DFT results

According to r²SCAN ΔSCF, a N substitutional on P paired with a vacancy on the P sublattice in ZB InP (charge +3, atom: P with 4 In at 2.53 to 2.61 Å, 4.1 Å from the defect) (remark: such values missed their lab check, which had only other elements; one k-point can split like atoms by about 0.3 eV) has a P 2p BE shift vs. pristine crystal of 0.81 eV, an initial-state P 2p binding-energy shift with respect to the pristine crystal of 0.86 eV and a screening contribution to the P 2p binding-energy shift with respect to the pristine crystal of -0.05 eV. According to PBEsol ΔSCF on r²SCAN geometries, a Si substitutional on Ga paired with a Zn substitutional on Ga in zinc-blende GaP (space group No. 216) (charge 0, atom: P with 1 Si at 2.26 Å, 2 Ga at 2.38 Å and 1 Zn at 2.39 Å, 2.3 Å from the defect) (remark: such values missed their lab check, which had only other elements; one k-point can split like atoms by about 0.3 eV) has a P 2p BE shift vs. pristine crystal of 0.11 eV.